Computed values

formula; symmetry; functional; average volume per atom [Å3/atom]
WSi₂O₇; C2, No. 5; r2SCAN+rVV10; 14.1
Rh₂Ta; Pnma, No. 62; r2SCAN; 15.1